| crystal | system | functional | remark | workfunction [eV] |
|---|---|---|---|---|
| VSe2 | sheet | r2SCAN+rVV10 | doubtful | 4.97 |